Simulation summary

According to SG4, a neutral Pt-on-W antisite in WPt5 in R32 (24-atom simulation cell) has a density of states within about 0.4 eV of the Fermi energy of 0.974 states/eV per atom.
At the LDA level, neutral H in an interstitial position in Ti3InN2 in P63/mmc (48-atom cell, μi = μi(pure element)) (remark: doubtful: it includes the strain energy of another functional's geometry) shows a formation energy of 0.05 eV.
At the BEEF-vdW level, a (100) slab of In4AlP3Sb2 in I-4m2 (6.4 Å slab) shows an electron affinity of 4.73 eV.
According to PBEsol, Hg2GeSiP4 in I-4 has a Debye temperature from elastic constants of 309.9 K.